DFT results

Q: What does SevenNet-l3i5+D3(BJ) (machine-learned potential) give for LiSb3O4I2 (Amm2)?
A: The lowest optical phonon frequency at Γ (imaginary shown as negative) is 48.84 cm-1.

Task: estimate the r2SCAN result for Mg2HfO4 (magnesium hafnium oxide) (C2/m).
Answer: formation energy per atom -3.24 eV atom⁻¹

Q: What does optB86b-vdW give for YNbN2 (yttrium niobium nitride) (P6_3/mmc) (+1.5% biaxial strain in the (0001) plane)?
A: The total energy per atom referenced to zero strain is 8.227 meV atom⁻¹ and the mean biaxial stress (tension positive) is 7.298 GPa.

Q: What does PBEsol give for the Cu-Al compound Cu3Al (I4/mmm)?
A: The ρ0λ within the basal plane is 7.101 10⁻¹⁶ Ω m² and the c-axis resistivity scaling figure of merit (ρ0λ) is 7.329 10⁻¹⁶ Ω m².